Simulation summary

Pd5Cd2Tl (I4/mmm) by DFT (r2SCAN) -> incompressibility 137 GPa
orthorhombic lithium nickel tin oxide LiNiSnO₄ (Imma) by r²SCAN+U -> incompressibility 115 GPa
orthorhombic dysprosium indium telluride Dy₂InTe (Cmcm) by r²SCAN+rVV10 -> incompressibility 68 GPa
monoclinic Fe-Co-Al compound Fe₂CoAl₈ (C2/m) by DFT (r2SCAN) -> incompressibility 109 GPa